Calculated properties

With r2SCAN ΔSCF, we obtain for a substitutional Be impurity at the B site complexed with a N monovacancy in zinc blende BN (charge 0, atom: B with 3 N at 1.53 Å, 1.6 Å from the defect) (remark: such values missed their lab check, which had only other elements) a core-level B 1s binding-energy shift (relative to the perfect crystal) of -0.37 eV, an initial-state part of the B 1s shift (relative to the perfect crystal) of 0.49 eV and a final-state (screening) part of the B 1s shift (relative to the perfect crystal) of -0.86 eV.